DFT results

MgZn2SnPN5 [P2_1, monoclinic] by r2SCAN+rVV10 => incompressibility 166 GPa
MgPd [Pnma, orthorhombic] by LDA => incompressibility 106 GPa
BaTh10MgP12 [P6_3/mmc, hexagonal] by r2SCAN => incompressibility 98 GPa
BaCuScS3 [Cmcm, orthorhombic] by r2SCAN => incompressibility 65 GPa
HgMnTe3O12 [R-3] by r2SCAN+U => incompressibility 123 GPa
La2O2(O2) [P3_121, trigonal] by r2SCAN => incompressibility 129 GPa
Ta2O5 [C2/m] by PBEsol => incompressibility 69 GPa
Li29Mg2O(CN2)15(NH2) [Cm] by r2SCAN => incompressibility 48 GPa
Ba7LaCo3FeMo4O24 [R3m, rhombohedral] by r2SCAN => incompressibility 148 GPa
ordered Mg0.8Zn0.2O [I4/m, tetragonal] by r2SCAN+rVV10 => incompressibility 175 GPa
BaNi20N4 [P4/mmm] by r2SCAN => incompressibility 109 GPa
TlAgHg2S4 [Pmn2_1, orthorhombic] by r2SCAN+rVV10 => incompressibility 59 GPa
LuBeAlO4 [Pnma] by r2SCAN => incompressibility 199 GPa
Nb2B [I4/mcm] by r2SCAN => incompressibility 230 GPa
MnFe6Co [R-3m, rhombohedral] by r2SCAN => incompressibility 166 GPa
TiTaBi [P4/nmm] by r2SCAN => incompressibility 48 GPa